Simulation summary

revPBE+D3(BJ) gives ordered Na0.6K0.4F (No. 166) a CBM effective mass of 0.56 mₑ. DFT (LDA) predicts that ordered Ga0.125Al0.875P (No. 6) (+1% uniaxial strain along [010]) has a CBM effective mass of 0.30 mₑ. PW91 gives LuYGa2O6 (lutetium yttrium gallium oxide) (No. 123) a CBM effective mass of 0.50 mₑ. Experimentally, unstrained GaP (F-43m) has an electron mass of 0.35 m_e (298 K). DFT (LDA) predicts that wurtzite GaP (No. 186) (-0.75% biaxial strain in the (0001) plane) has a CBM effective mass of 0.30 mₑ. GLLB-SC gives Sc2AlN3 (scandium aluminum nitride) (No. 164) (+2.4% uniaxial strain along [0001]) a CBM effective mass of 0.40 mₑ. PBE+D3(BJ) predicts that CSiO4 (No. 20) has a CBM effective mass of 0.57 mₑ. DFT (LDA) predicts that tetragonal CaCl2 has a CBM effective mass of 0.89 mₑ. PBE+D3(BJ) gives 3R-MoSSe (+2% biaxial strain in the (0001) plane, other dimensions held) (remark: doubtful) a CBM effective mass of 0.70 mₑ. DFT-PBEsol predicts that periclase (MgO) (+1% uniaxial strain along [111]) has a CBM effective mass of 0.34 mₑ. vdW-DF-cx predicts that TiSiO4 (Pmma) (+2.25% biaxial strain in the (001) plane) has a CBM effective mass of 1.30 mₑ. DFT-PBEsol gives ordered Hf0.75Zr0.25O2 (No. 1) a CBM effective mass of 1.33 mₑ. GLLB-SC gives YScO3 (yttrium scandium oxide) (No. 194) (+1.6% uniaxial strain along [1-100], other dimensions held) a CBM effective mass of 1.03 mₑ. DFT-PBE gives MgZn5O6 (Cm) a CBM effective mass of 0.18 mₑ. DFT (LDA) gives Pb3F5Br (No. 36) (at 4.5 GPa) (remark: doubtful) a CBM effective mass of 0.74 mₑ. DFT-PBEsol predicts that YSc2InN4 (yttrium scandium indium nitride) (No. 25) (+2% biaxial strain in the (001) plane, other dimensions held) has a CBM effective mass of 0.26 mₑ. DFT-r2SCAN predicts that NaBiO3 (sodium bismuth oxide) (No. 161) (started as R3c) has a CBM effective mass of 0.66 mₑ.